| Crystal | Symmetry | Case | experiment | Method | Remark | Result |
|---|---|---|---|---|---|---|
| AgCuCdSiSe4 | I-4, tetragonal | Ag-on-Cd antisite, growth conditions most conducive to defect formation | - | r2SCAN with HSE06 band edges | - | charge-state 0 formation energy (E_F at the VB maximum) 0.77 eV; charge-state -1 formation energy (E_F at the VB maximum) 0.87 eV |
| ZnWO3F2 | Cmcm, orthorhombic | Al dopant on a Zn site, growth conditions most conducive to defect formation | - | r2SCAN with HSE06 band edges | further charges may be stable | charge-state +1 formation energy (E_F at the VB maximum) -3.29 eV; charge-state 0 formation energy (E_F at the VB maximum) 1.19 eV |
| SnSO4 | Pnma, orthorhombic | - | formation enthalpy = -887 kJ/mol, or -1.53 eV/atom | r2SCAN+rVV10 | - | E_f -1.5 eV/atom |
| RbGdTe4 (1 0 1) | P4/nbm, tetragonal | Te-terminated, with Te beneath | - | r2SCAN+rVV10 | - | azimuthally averaged tensile surface stress 0.7 N/m |
| beta-AgGaO2 | - | Ag_Ga–Ga_Ag double antisite, charge: 0 | - | r2SCAN | - | total energy change on exchanging the positions of two nearby atoms 2.38 eV |
| ZnVCrO4 | I41/a | random alloy | - | r2SCAN+U | - | mean first-shell distance R for V–O pairs 2.02 Å; mean first-shell distance R for Cr–O pairs 2.00 Å |
| Sr2(CN2)Cl2 | C2/m | La on Sr's site, in the growth that favours it most | - | r2SCAN with HSE06 band edges | - | defect formation enthalpy with the Fermi energy at midgap 0.01 eV |
| thortveitite-type Ca2As2O7 (1 1 0) | - | terminated by 2 O, with Ca beneath | - | r2SCAN | - | calculated energy gap at the surface 4.47 eV |
| HfO2 | Pca21 | Mg on Hf's site next to Ta on Hf's site | - | HSE06 | the host may rearrange around Mg_Hf–Ta_Hf(+1); the host may rearrange around Mg_Hf(0) | binding energy E_b for Mg_Hf (q = 0) + Ta_Hf (q = +1) → (Mg_Hf-Ta_Hf) (q = +1) (positive if bound) 0.67 eV |
| AgMn3Cr8S16 (10-11) | R3m, rhombohedral | S-terminated, with S, Mn, 2 Cr (out of 3 Cr) and Ag beneath | - | r2SCAN | - | work function φ 5.4 eV |
| ordered Mg0.25Zn0.75O (0 1 0) | Cm, monoclinic | MgZn3O4-terminated, with MgZn3O4 beneath, from the bulk band edges | - | r2SCAN | - | EA 4.2 eV |
| Hf2TiS6 | C2/m, monoclinic | vanadium dopant on a Hf site, growth conditions most conducive to defect formation | - | r2SCAN+rVV10 with HSE06 band edges | - | defect formation enthalpy with the Fermi energy at midgap 0.57 eV |
| Mn2GeO4 | Pbam | (101) surface, ending in O over O, from the bulk band edges | - | r2SCAN+U | - | IP 4.7 eV |
| Ba3NF3 | P2_1/m, monoclinic | H at an interstitial site, assuming phase equilibrium with the bulk decomposition products | - | r2SCAN with HSE06 band edges | - | defect formation enthalpy with the Fermi energy at midgap -0.08 eV |
| PdSeO3 | C2/m | N on O's site, site 4i at 0.11 0 0.87, in equilibrium with the phases into which the crystal would decompose | - | r2SCAN+rVV10 with HSE06 band edges | - | defect formation enthalpy with the Fermi energy at midgap 2.62 eV |
| In3TeSe3 | R-3, rhombohedral | - | - | r2SCAN+rVV10 | - | shortest In–Se bond length 2.64 Å; shortest In–Te bond length 3.08 Å |
| Mg3Nb6O11 | P-3m1 | (01-11) surface, ending in half a plane of Mg over Nb and, on the other side, ending in half a plane of Mg over Nb4O5 | - | r2SCAN | - | average surface energy of the two slab faces 1.74 J/m²; average of the principal surface stresses (mean of both faces, tension positive) 1.2 N/m |
| LaNi4Sn (1 1 0) | Cmmm, orthorhombic | terminated by half a layer of Ni, with NiSn beneath and, on the other side, terminated by half a layer of Ni, with LaNi beneath | - | r2SCAN | - | average surface energy of the two slab faces 1.51 J/m²; average of the principal surface stresses (mean of both faces, tension positive) 1.9 N/m |
| PdSe2 | C2/c | - | - | r2SCAN | - | Se–Se nearest-neighbor distance 2.46 Å; shortest Pd–Se bond length 2.48 Å |
| Ba2NbO4 | I4/mmm | - | - | r2SCAN | - | shortest Nb–O bond length 2.05 Å; shortest Ba–O bond length 2.68 Å |
| MgHfZrPd | P4mm | (100) surface, ending in ZrPd over MgHf | - | r2SCAN | - | work function φ 3.7 eV |
| Ba3(PO4)2 | R-3m | Eu on Ba's site, site 3a at 0 0 0 | - | r2SCAN with HSE06 band edges | - | E(0/+) - E_VBM 2.51 eV; E_CBM - E(0/+) 4.49 eV |
| Ti3SnO7 | P2_1/m, monoclinic | vacancy on the O sublattice, reduced coordinates (0.34, 0.25, 0.45), position 2e | - | HSE06 | further charges may be stable; By its imaginary polar vibration the perfect crystal would distort at 0 K, and these numbers are for the undistorted form | E(0/2+) - E_VBM 2.08 eV; E_CBM - E(0/2+) 0.45 eV |
| ordered CdSn0.5Ge0.5P2 | I-4, tetragonal | Al dopant on a Sn site, growth conditions most conducive to defect formation | - | r2SCAN with HSE06 band edges | - | defect formation enthalpy with the Fermi energy at midgap 0.24 eV |
| Ba2Ni2Rh | R-3m | - | - | r2SCAN+rVV10 | - | calculated bandgap 0.0 eV |
| 2H-WS2 | P6_3/mmc, hexagonal | Cr dopant on a W site | - | HSE06 | - | photoluminescence linewidth at 300 K for recombination of a conduction-band electron with the defect in charge state 0 0.21 eV |
| M'-type LuTaO4 | - | Zr dopant on a Lu site | - | HSE06 | - | E(0/+) - E_VBM 5.15 eV; E_CBM - E(0/+) 0.61 eV; E(-/0) - E_VBM 5.37 eV; E_CBM - E(-/0) 0.38 eV |
| 2H-SnS2 | P-3m1, trigonal | Sb dopant on a Sn site, growth conditions most conducive to defect formation | - | r2SCAN+rVV10 with HSE06 band edges | - | defect formation enthalpy with the Fermi energy at midgap 0.19 eV |
| K2Na4Be2O5 | P42/mnm | Mg on Na's site, site 4e at 0 0 0.23 | - | HSE06 | further charges may be stable | E(0/+) - E_VBM 4.00 eV; E_CBM - E(0/+) 0.14 eV |
| h-BN | - | pair made of a B-on-N antisite and a Be dopant on a B site | - | HSE06 | B_N–Be_B(+1) may not be converged | magnetic moment (q = +1) 0 μ_B |
| orthorhombic NiGe | Pnma | dilute Ti solute | - | r2SCAN | it replaces Ge; with a chemical potential of -0.23 eV for the replaced atom | enthalpy of solution from the pure element -0.03 eV |
| ErCu2Si2 (1 0 3) | I4/mmm, tetragonal | Cu-terminated, with Si beneath | - | r2SCAN | - | displacement of surface copper atoms away from the middle of the slab -0.31 Å |